Relaxed structures from a DFT study of an As vacancy near the interface of Al2O3 on In-terminated InAs(001)

They can include metastable forms and reference structures, such as a clean host or a free molecule. Learned potentials proposed many of the starting structures, and made any amorphous part.

A periodic cell (Al62As39H2In48O104, charge +1), relaxed in r2SCAN:
255
Lattice="12.2171 0 0 0 12.2171 0 -0.1269 -0.2775 28.9809" pbc="T T T"
In 3.257 5.411 0.021
O 10.117 10.006 0.041
In 2.678 0.173 0.328
In 8.93 6.115 0.543
In 6.281 8.702 0.472
In 11.926 9.018 0.482
In 6.133 2.964 0.611
In 9.191 11.834 0.621
As 1.351 4.158 1.464
As 4.414 7.296 1.632
As 1.432 10.576 1.789
As 10.719 1.312 1.897
As 4.333 1.51 1.907
As 7.366 10.581 1.964
As 7.536 4.551 2.119
As 10.637 7.364 2.072
In 2.978 8.947 3.187
In 9.192 2.941 3.348
In 0.056 5.743 3.284
In 9.026 9.004 3.333
In 2.738 2.981 3.428
In 5.843 12.13 3.392
In 5.874 6.014 3.466
In 0.038 12.096 3.458
As 7.518 1.438 4.813
As 1.489 7.421 4.795
As 4.388 4.421 4.939
As 7.483 7.547 4.902
As 4.398 10.496 4.859
As 10.649 10.501 4.869
As 10.707 4.351 4.964
As 1.281 1.475 5.125
In 8.776 11.79 6.116
In 9.061 5.952 6.289
In 6.009 2.932 6.42
In 12.128 8.883 6.37
In 5.963 9.032 6.427
In 2.955 12.105 6.381
In 2.913 5.957 6.469
In 11.756 2.761 6.855
As 1.469 10.483 7.848
As 4.531 1.345 7.929
As 7.638 4.403 7.887
As 10.614 7.381 7.914
As 1.379 4.382 7.963
As 4.545 7.438 7.963
As 7.515 10.53 8.003
In 9.462 2.842 9.109
In 3.008 2.917 9.408
In 9.122 8.944 9.408
In 3.095 9.068 9.437
In 6.124 5.903 9.482
In 12.144 5.906 9.533
In 6.096 -0.043 9.551
In 0.161 11.859 9.622
As 7.762 1.55 10.853
As 1.549 7.495 10.851
As 10.593 10.532 10.944
As 1.468 1.423 10.99
As 4.561 4.365 10.967
As 10.586 4.352 11.028
As 7.604 7.474 11.004
As 4.534 10.628 11.023
In 9.103 -0.064 12.444
In 3.006 5.945 12.401
In 0.07 9.008 12.363
In 6.05 9.018 12.509
In 3.016 -0.038 12.581
In 12.099 2.832 12.591
In 6.132 2.92 12.552
In 9.128 5.969 12.585
As 4.419 7.505 13.919
As 10.856 7.497 13.873
As 7.526 10.688 13.915
As 1.483 4.423 13.967
As 1.436 10.588 13.977
As 10.669 1.22 14.185
As 4.548 1.421 14.17
As 7.503 4.531 14.179
In 9.219 9.15 15.146
In 8.798 2.594 15.382
In 3.238 3.29 15.53
In 0.037 5.945 15.514
In 2.945 9.135 15.536
H 8.227 7.718 15.562
In 5.77 6.004 15.651
In 12.013 11.672 15.736
In 5.909 11.883 15.716
O 7.215 1.337 16.009
O 4.758 10.094 16.109
O 11.006 9.894 16.25
O 4.037 5.023 16.514
O 10.896 5.13 16.722
O 6.418 7.562 16.919
O 1.409 6.722 16.973
O 3.802 7.71 17.132
O 1.194 0.071 17.221
Al 5.189 8.775 17.212
O 2.409 2.61 17.329
O 8.317 9.812 17.266
O 8.944 2.678 17.425
O 1.745 9.627 17.473
Al 3.051 6.114 17.59
O 9.738 7.726 17.573
Al 7.96 8.082 17.619
Al 9.796 5.946 17.721
Al 7.26 1.365 17.78
O 11.464 1.777 17.782
O 8.147 5.335 17.778
Al 10.732 9.198 17.845
O 6.01 0.083 17.935
Al 0.936 1.685 17.92
Al 1.324 8.074 18.126
O 8.661 0.47 18.447
Al 1.856 11.143 18.39
Al 8.672 10.963 18.533
Al 8.21 3.792 18.568
O 5.727 9.635 18.606
Al 9.988 1.762 18.711
O 6.718 2.8 18.733
O 10.435 10.673 18.794
O 2.613 4.879 18.948
O 11.991 8.458 18.906
O 3.428 11.47 18.92
Al 2.941 3.14 18.958
Al 5.106 11.243 18.997
O 2.432 7.36 19.296
O 7.575 7.702 19.337
O 5.518 5.139 19.435
O 10.005 5.885 19.469
O 1.592 2.138 19.582
O 9.197 3.051 19.861
Al 6.365 6.518 19.922
O 0.783 11.533 19.88
O 8.04 10.226 19.957
O 4.227 2.65 20.091
Al 5.794 3.55 20.055
Al 6.566 9.178 20.213
Al 11.189 11.522 20.154
O 10.613 0.949 20.307
O 0.227 6.192 20.33
Al 1.939 5.702 20.42
O 5.262 7.843 20.353
O 11.541 3.405 20.469
Al 11.123 5.052 20.529
Al 3.551 7.927 20.543
Al 11.638 7.836 20.569
Al 9.055 6.632 20.826
O 5.544 10.795 20.77
Al 0.827 2.805 21.027
O 9.894 8.174 20.952
O 2.97 9.433 21.237
O 7.457 6.092 21.265
Al 1.533 -0.051 21.418
Al 10.086 2.41 21.364
Al 8.928 9.749 21.438
O 3.089 6.523 21.499
O 10.606 10.549 21.527
O 3.289 0.097 21.622
Al 4.22 1.658 21.648
O 6.69 3.599 21.585
O 1.713 4.235 21.567
O 5.919 1.1 21.663
O 10.108 5.542 21.868
O 7.352 8.823 21.944
Al 4.082 10.664 21.93
O 0.301 8.293 21.967
O 0.826 1.413 22.1
O 8.273 11.184 22.35
Al 6.594 11.755 22.253
O 8.763 1.693 22.35
Al 1.66 9.348 22.519
O 0.843 10.947 22.472
Al 7.068 2.192 22.612
Al 7.081 5.163 22.731
O 3.825 2.715 22.944
O 10.981 2.991 22.924
O 5.273 5.185 23.003
Al 4.026 6.426 22.967
Al 11.419 10.78 23.103
O 4.821 7.938 23.162
O 5.356 10.95 23.18
Al 1.494 4.588 23.349
Al 8.977 0.219 23.449
O 0.125 5.627 23.405
Al 6.534 8.172 23.395
O 10.85 0.232 23.51
O 8.463 4.358 23.525
Al 12.069 1.715 23.646
Al 10.432 4.976 23.584
O 3.012 10.403 23.603
O 7.151 0.598 23.796
Al 0.013 7.441 23.797
Al 4.785 3.751 23.924
O 1.786 8.236 23.851
O 2.835 5.58 24.04
O 7.222 6.636 23.991
O 6.34 2.872 24.193
O 11.49 9.384 24.182
O 1.068 3.151 24.276
O 10.467 6.744 24.3
Al 4.256 11.328 24.454
O 6.573 9.099 24.978
O 8.933 11.358 24.953
O 4.483 0.702 25.071
Al 8.335 3.641 25.13
Al 2.679 9.181 25.072
O 0.641 0.906 25.236
Al 6.486 1.298 25.341
O 10.071 4.149 25.341
Al 7.493 10.484 25.546
O 4.502 4.54 25.56
Al 3.387 5.954 25.724
O 0.362 7.523 25.697
Al 7.329 6.421 25.783
O 3.578 7.752 25.78
O 4.212 10.169 25.79
O 8.17 2.023 25.912
Al 1.311 2.471 25.88
Al 11.991 9.281 25.905
Al 10.466 6.915 26.032
O 1.443 10.151 26.014
O 7.258 4.641 26.171
Al 5.211 8.448 26.182
O 6.453 11.752 26.233
O 11.393 10.929 26.424
Al 0.691 11.786 26.41
O 8.762 7.127 26.503
Al 9.713 11.2 26.543
Al 4.096 1.41 26.644
O 5.869 6.894 26.591
O 5.643 2.26 26.727
O 2.76 2.404 26.757
Al 5.667 4.06 26.784
Al 10.895 4.039 26.873
O 8.445 9.983 26.939
O 0.169 3.123 27.025
O 10.75 8.449 26.971
O 2.281 5.643 27.065
O 11.396 5.719 27.083
Al 5.112 10.996 27.123
Al 0.753 6.601 27.179
Al 8.714 1.798 27.617
O 9.521 0.233 27.712
O 5.508 9.415 27.73
O 4.05 -0.009 27.765
Al 9.102 8.577 27.77
O 0.958 0.355 27.998
O 10.045 2.913 27.953
H 9.072 5.032 28.054
O 5.011 4.258 28.417
O 0.971 7.572 28.566
In 11.921 2.028 28.802
O 7.536 1.567 28.863
O 8.021 7.734 28.95

A periodic cell (Al62As39H2In48O104, charge +3), relaxed in r2SCAN:
255
Lattice="12.2171 0 0 0 12.2171 0 -0.1269 -0.2775 28.9809" pbc="T T T"
O 10.094 10.036 0.056
In 2.69 0.147 0.301
In 6.281 8.668 0.435
In 11.925 9.039 0.355
In 6.176 2.902 0.49
In 8.947 6.097 0.479
In 9.117 11.879 0.549
As 1.386 4.144 1.41
As 4.433 7.269 1.62
As 1.451 10.531 1.727
As 4.422 1.461 1.817
As 10.718 1.289 1.853
As 7.368 10.557 1.938
As 7.545 4.51 2.038
As 10.666 7.374 1.968
In 0.111 5.793 3.14
In 3 8.931 3.143
In 9.06 8.988 3.245
In 9.182 2.895 3.253
In 2.907 3.01 3.261
In 0.016 12.032 3.349
In 5.928 5.992 3.416
In 5.871 12.106 3.371
As 7.541 1.428 4.798
As 10.667 4.432 4.814
As 1.508 7.409 4.761
As 4.437 10.457 4.835
As 10.663 10.477 4.829
As 1.532 1.348 4.866
As 4.428 4.429 4.913
As 7.539 7.524 4.861
In 0.273 3.202 6.13
In 8.758 11.729 6.05
In 9.116 5.997 6.312
In 12.155 8.881 6.322
In 5.998 2.892 6.382
In 2.999 6.019 6.433
In 6.027 9.017 6.387
In 3.038 12.041 6.395
As 7.552 4.48 7.843
As 1.474 10.472 7.832
As 4.533 1.348 7.929
As 10.618 7.443 7.912
As 1.488 4.47 8.021
As 4.568 7.495 7.956
As 7.532 10.538 8.002
In 9.092 8.946 9.446
In 3.074 9.058 9.44
In 3.044 2.887 9.458
In 12.09 5.95 9.507
In 6.057 5.966 9.514
In 6.013 12.101 9.535
In 0.259 11.72 9.741
In 8.744 3.288 9.798
As 1.531 7.478 10.847
As 1.452 1.422 11.004
As 4.553 4.372 11.008
As 7.593 7.474 11.045
As 10.575 10.518 10.98
As 7.534 1.415 11.084
As 10.632 4.423 11.138
As 4.489 10.599 11.058
In 2.993 5.963 12.428
In 0.077 8.994 12.393
In 9.143 -0.092 12.552
In 2.987 -0.046 12.624
In 6.028 9.011 12.559
In 12.105 2.789 12.67
In 5.997 2.915 12.715
In 9.115 6.038 12.707
As 10.873 7.537 13.937
As 7.488 10.702 13.942
As 1.47 4.435 13.976
As 4.408 7.493 13.961
As 1.41 10.586 14.01
As 7.471 4.542 14.212
As 10.66 1.233 14.256
As 4.456 1.402 14.267
In 9.165 9.152 15.181
In 8.772 2.622 15.417
H 8.165 7.689 15.378
In 0.028 5.938 15.545
In 3.194 3.315 15.581
In 2.928 9.131 15.573
In 5.774 6.005 15.722
In 11.998 11.67 15.799
In 5.891 11.889 15.764
O 7.192 1.352 16.026
O 4.747 10.096 16.118
O 10.979 9.896 16.26
O 4.027 5.028 16.548
O 10.836 5.128 16.692
O 6.446 7.597 16.918
O 1.404 6.721 16.979
O 3.82 7.703 17.139
O 1.205 0.065 17.237
Al 5.191 8.784 17.223
O 8.304 9.824 17.274
O 2.372 2.617 17.357
O 8.933 2.686 17.447
O 9.684 7.73 17.543
O 1.725 9.616 17.48
Al 3.045 6.125 17.634
Al 9.741 5.945 17.702
Al 7.929 8.12 17.708
Al 7.242 1.374 17.803
O 11.443 1.732 17.771
O 8.097 5.324 17.769
Al 0.917 1.672 17.947
Al 10.703 9.196 17.853
O 5.999 0.083 17.954
Al 1.291 8.066 18.137
Al 1.851 11.129 18.409
O 8.644 0.477 18.462
Al 8.662 10.974 18.55
Al 8.189 3.796 18.592
O 5.744 9.632 18.616
Al 9.977 1.761 18.725
O 6.699 2.805 18.749
O 10.424 10.675 18.801
O 11.956 8.444 18.906
O 3.427 11.44 18.927
Al 2.915 3.137 18.988
O 2.593 4.876 18.968
Al 5.104 11.234 19.018
O 2.427 7.357 19.283
O 9.97 5.883 19.449
O 7.564 7.687 19.389
O 5.493 5.143 19.454
O 1.572 2.122 19.604
O 9.181 3.052 19.875
O 0.776 11.524 19.888
Al 6.336 6.514 19.967
O 8.035 10.21 19.96
O 4.21 2.647 20.106
Al 5.772 3.552 20.073
Al 6.551 9.182 20.249
Al 11.183 11.521 20.165
O 10.606 0.949 20.314
O 0.208 6.19 20.318
O 11.53 3.406 20.44
Al 1.915 5.691 20.438
O 5.243 7.851 20.37
Al 11.099 5.05 20.503
Al 3.53 7.93 20.545
Al 11.621 7.83 20.58
Al 9.034 6.635 20.822
O 5.539 10.788 20.783
Al 0.799 2.8 21.042
O 9.881 8.173 20.952
O 2.956 9.433 21.244
O 7.444 6.091 21.288
Al 1.529 -0.057 21.426
Al 10.079 2.414 21.369
Al 8.924 9.749 21.447
O 3.067 6.528 21.502
O 10.602 10.545 21.537
O 3.286 0.09 21.629
O 6.676 3.601 21.597
O 1.695 4.229 21.574
O 5.912 1.1 21.67
Al 4.209 1.653 21.659
O 10.105 5.55 21.854
Al 4.075 10.658 21.946
O 0.296 8.281 21.972
O 7.345 8.829 21.962
O 0.823 1.405 22.108
O 8.269 11.196 22.337
Al 6.588 11.759 22.261
O 8.76 1.703 22.36
Al 1.65 9.344 22.527
O 0.838 10.942 22.481
Al 7.061 2.192 22.617
Al 7.075 5.164 22.75
O 10.997 2.992 22.905
O 3.816 2.709 22.956
O 5.264 5.191 23.002
Al 4.016 6.431 22.964
Al 11.414 10.779 23.112
O 4.814 7.942 23.173
O 5.355 10.953 23.19
Al 8.977 0.224 23.44
Al 1.483 4.584 23.351
O 0.116 5.626 23.405
Al 6.528 8.172 23.408
O 10.85 0.235 23.518
O 8.469 4.365 23.523
Al 12.071 1.711 23.646
Al 10.433 4.988 23.574
O 3.013 10.406 23.611
O 7.152 0.6 23.8
Al 0.005 7.438 23.788
Al 4.78 3.754 23.918
O 1.784 8.233 23.861
O 2.827 5.576 24.034
O 7.213 6.637 24.009
O 6.337 2.877 24.206
O 11.49 9.374 24.185
O 1.064 3.15 24.28
O 10.462 6.748 24.304
Al 4.256 11.34 24.459
O 8.94 11.35 24.933
O 6.58 9.097 24.991
O 4.507 0.715 25.084
Al 8.346 3.649 25.123
Al 2.702 9.176 25.065
O 0.666 0.895 25.23
Al 6.49 1.3 25.342
O 10.083 4.143 25.332
Al 7.501 10.488 25.542
O 4.509 4.548 25.557
Al 3.382 5.949 25.706
O 0.345 7.505 25.698
Al 7.351 6.439 25.796
O 3.598 7.742 25.78
O 4.223 10.171 25.789
O 8.176 2.029 25.906
Al 1.326 2.464 25.873
Al 12.015 9.273 25.896
Al 10.494 6.923 26.038
O 1.464 10.133 26.02
O 7.276 4.654 26.167
Al 5.224 8.446 26.189
O 6.471 11.759 26.243
O 11.416 10.914 26.406
Al 0.713 11.771 26.393
O 8.789 7.157 26.507
Al 9.741 11.203 26.506
O 5.906 6.911 26.639
Al 4.108 1.423 26.651
O 5.665 2.269 26.769
O 2.769 2.413 26.768
Al 5.683 4.085 26.769
Al 10.906 4.037 26.861
O 8.466 10.002 26.937
O 0.171 3.105 27.015
O 2.285 5.624 27.048
O 10.788 8.452 27.021
O 11.401 5.713 27.097
Al 5.123 11 27.115
Al 0.765 6.582 27.175
Al 8.757 1.787 27.583
O 9.613 0.252 27.667
O 5.512 9.424 27.734
O 4.058 -0.007 27.756
Al 9.108 8.594 27.775
O 0.967 0.336 27.989
O 10.049 2.93 27.96
H 9.028 5.017 27.983
O 5.041 4.27 28.41
O 1.008 7.544 28.566
In 11.91 1.985 28.752
O 7.614 1.456 28.856
In 3.153 5.129 28.962
O 8.041 7.735 28.959

A periodic cell (Al62As39H2In48O104, charge +2, net moment 1 μB), relaxed in r2SCAN:
255
Lattice="12.2171 0 0 0 12.2171 0 -0.1269 -0.2775 28.9809" pbc="T T T"
O 10.106 10.02 0.049
In 2.695 0.148 0.312
In 11.927 9.021 0.399
In 6.174 2.922 0.529
In 8.945 6.103 0.506
In 6.29 8.69 0.459
In 9.152 11.862 0.575
As 1.386 4.152 1.424
As 4.439 7.278 1.628
As 1.451 10.535 1.742
As 4.42 1.462 1.84
As 10.723 1.299 1.868
As 10.656 7.37 2.015
As 7.382 10.566 1.957
As 7.549 4.52 2.07
In 0.098 5.773 3.191
In 2.998 8.93 3.163
In 9.178 2.896 3.296
In 2.89 3.005 3.289
In 9.052 8.992 3.299
In 5.921 5.998 3.44
In 0.016 12.035 3.374
In 5.882 12.11 3.401
As 7.553 1.419 4.836
As 1.506 7.407 4.774
As 4.444 10.452 4.842
As 1.528 1.344 4.889
As 4.423 4.426 4.925
As 10.682 4.394 4.867
As 7.533 7.514 4.892
As 10.663 10.483 4.853
In 8.825 11.778 6.145
In 0.183 3.066 6.272
In 9.118 5.979 6.335
In 12.184 8.906 6.349
In 5.99 2.885 6.404
In 2.985 6.007 6.448
In 6.017 9.011 6.412
In 3.009 11.999 6.412
As 4.495 1.351 7.933
As 7.56 4.455 7.86
As 10.607 7.464 7.913
As 1.411 10.524 7.88
As 1.474 4.462 8.03
As 4.534 7.505 7.976
As 7.519 10.537 8.013
In 12.08 -0.085 9.328
In 3.016 9.098 9.442
In 2.997 2.873 9.499
In 6.051 5.957 9.505
In 12.07 5.951 9.497
In 9.101 8.982 9.478
In 6.002 12.119 9.526
In 8.84 3.174 9.721
As 1.508 7.481 10.843
As 10.622 10.59 10.907
As 1.389 1.368 10.955
As 4.544 4.372 11.001
As 7.584 7.473 11.028
As 4.481 10.604 11.044
As 7.531 1.412 11.082
As 10.619 4.416 11.127
In 0.052 9.048 12.334
In 2.97 5.956 12.408
In 6.021 9.013 12.531
In 9.137 12.08 12.512
In 2.945 -0.049 12.572
In 12.126 2.783 12.625
In 5.994 2.921 12.701
In 9.099 6.025 12.677
As 4.384 7.506 13.927
As 10.857 7.553 13.887
As 7.485 10.678 13.945
As 1.45 4.442 13.973
As 1.398 10.586 13.994
As 10.649 1.228 14.217
As 4.431 1.395 14.233
As 7.463 4.546 14.214
In 9.194 9.162 15.178
In 8.772 2.61 15.397
In 0.012 5.969 15.524
In 3.181 3.31 15.558
H 8.231 7.701 15.565
In 2.921 9.141 15.551
In 5.729 6.016 15.677
In 5.877 11.894 15.742
In 11.993 11.683 15.772
O 7.185 1.351 16.013
O 4.737 10.099 16.112
O 10.993 9.901 16.269
O 4.008 5.028 16.533
O 10.854 5.136 16.697
O 6.407 7.576 16.916
O 1.388 6.726 16.984
O 3.794 7.71 17.123
O 1.191 0.071 17.232
Al 5.174 8.783 17.216
O 2.376 2.617 17.349
O 8.301 9.816 17.268
O 8.928 2.682 17.434
O 1.735 9.628 17.48
Al 3.032 6.124 17.617
O 9.726 7.732 17.584
Al 7.946 8.086 17.63
Al 9.775 5.95 17.723
Al 7.244 1.372 17.788
O 11.445 1.756 17.777
O 8.127 5.34 17.795
O 5.996 0.088 17.945
Al 0.918 1.68 17.94
Al 10.725 9.199 17.863
Al 1.31 8.077 18.137
O 8.646 0.472 18.447
Al 1.849 11.142 18.402
Al 8.662 10.966 18.538
Al 8.197 3.795 18.583
O 5.714 9.637 18.611
Al 9.974 1.758 18.717
O 6.706 2.804 18.743
O 10.424 10.676 18.803
O 11.985 8.463 18.922
O 3.42 11.471 18.93
Al 2.924 3.136 18.976
O 2.597 4.874 18.962
Al 5.097 11.245 19.01
O 2.439 7.355 19.284
O 7.559 7.707 19.34
O 5.502 5.142 19.446
O 10.003 5.881 19.468
O 1.58 2.124 19.599
O 9.19 3.05 19.867
Al 6.36 6.517 19.928
O 0.776 11.528 19.887
O 8.033 10.224 19.958
O 4.217 2.647 20.1
Al 5.781 3.553 20.065
Al 6.56 9.175 20.216
Al 11.183 11.521 20.163
O 10.605 0.948 20.311
O 0.226 6.193 20.331
Al 1.932 5.692 20.434
O 5.257 7.842 20.363
O 11.54 3.403 20.459
Al 11.124 5.05 20.523
Al 3.547 7.926 20.542
Al 11.632 7.834 20.581
Al 9.059 6.625 20.833
O 5.541 10.794 20.776
Al 0.816 2.799 21.04
O 9.889 8.171 20.954
O 2.965 9.429 21.241
O 7.459 6.088 21.263
Al 1.532 -0.058 21.423
Al 10.085 2.412 21.366
Al 8.924 9.747 21.439
O 3.081 6.526 21.502
O 10.605 10.543 21.535
O 3.289 0.091 21.631
O 6.685 3.598 21.59
O 1.709 4.228 21.574
O 5.918 1.099 21.666
Al 4.216 1.653 21.654
O 10.118 5.543 21.868
O 7.349 8.824 21.947
Al 4.081 10.659 21.938
O 0.299 8.283 21.98
O 0.827 1.405 22.107
Al 6.592 11.752 22.25
O 8.273 11.188 22.342
O 8.765 1.698 22.356
Al 1.659 9.342 22.526
O 0.843 10.94 22.478
Al 7.067 2.189 22.613
Al 7.085 5.164 22.732
O 10.994 2.989 22.917
O 3.826 2.71 22.951
O 5.276 5.188 23
Al 4.028 6.427 22.963
Al 11.419 10.774 23.109
O 4.821 7.939 23.173
O 5.36 10.948 23.184
Al 8.98 0.219 23.441
Al 1.498 4.582 23.353
O 0.129 5.621 23.411
Al 6.536 8.172 23.396
O 10.854 0.231 23.514
O 8.471 4.361 23.52
Al 12.073 1.708 23.648
Al 10.442 4.976 23.583
O 3.017 10.403 23.609
O 7.156 0.596 23.797
Al 0.015 7.435 23.793
Al 4.791 3.751 23.918
O 1.791 8.232 23.86
O 2.84 5.576 24.036
O 7.228 6.637 23.991
O 6.346 2.873 24.201
O 11.494 9.377 24.189
O 1.074 3.145 24.278
O 10.473 6.742 24.305
Al 4.262 11.333 24.456
O 8.944 11.351 24.938
O 6.585 9.095 24.982
O 4.506 0.707 25.078
Al 8.345 3.641 25.119
Al 2.7 9.176 25.069
O 0.661 0.895 25.235
Al 6.495 1.295 25.34
O 10.083 4.14 25.334
Al 7.505 10.484 25.539
O 4.513 4.538 25.556
Al 3.397 5.95 25.712
O 0.358 7.509 25.7
Al 7.351 6.429 25.78
O 3.594 7.746 25.784
O 4.227 10.167 25.788
O 8.181 2.023 25.906
Al 1.328 2.462 25.875
Al 12.013 9.272 25.903
Al 10.49 6.917 26.037
O 1.463 10.137 26.022
O 7.277 4.646 26.164
Al 5.226 8.443 26.181
O 6.472 11.752 26.238
O 11.414 10.915 26.418
Al 0.711 11.774 26.403
O 8.784 7.143 26.501
Al 9.737 11.197 26.517
Al 4.112 1.414 26.649
O 5.893 6.895 26.601
O 5.665 2.263 26.753
O 2.772 2.402 26.765
Al 5.686 4.073 26.771
Al 10.909 4.033 26.863
O 8.465 9.99 26.933
O 0.179 3.11 27.017
O 10.781 8.444 27.007
O 2.294 5.628 27.052
O 11.406 5.71 27.089
Al 5.128 10.993 27.116
Al 0.769 6.582 27.175
Al 8.751 1.787 27.592
O 9.587 0.24 27.68
O 5.52 9.414 27.73
O 4.062 -0.014 27.757
Al 9.109 8.583 27.772
O 0.971 0.341 27.996
O 10.057 2.919 27.956
H 9.056 5.022 28.014
O 5.041 4.264 28.41
O 0.999 7.54 28.569
In 11.928 2.004 28.773
O 7.599 1.49 28.858
In 3.158 5.138 28.976
O 8.034 7.73 28.951
